Simulation summary

HISS gives PtGaAl4 (space group Fddd, no. 70) (remark: doubtful) an average DOS within approximately ±0.4 eV of the Fermi level of 0.207 states/eV per atom.

AM05 predicts that Pt_Ag in Au2AgSn (space group P4/mmm, no. 123) (substitution level 1/8) has an average DOS within approximately ±0.4 eV of the Fermi level of 0.304 states/eV per atom.

DFT-HSE06 gives Ca substituting for Ti (3-fold site) in Ti4AlN3 (space group P63/mmc) (12.5% Ca) (remark: doubtful) a total spin magnetic moment of the cell of 0.500 μ_B and a largest on-site spin moment of 0.309 μ_B.

DFT-r2SCAN predicts that Ir2Sn3(010) (space group C2/c, no. 15) (slab thickness = 12.0 Å) has a mean nearest-neighbor separation of 2.579 angstrom, a film thickness t from the outermost nuclear positions of 10.65 angstrom and a minimum atomic pair distance r_min of 2.536 angstrom.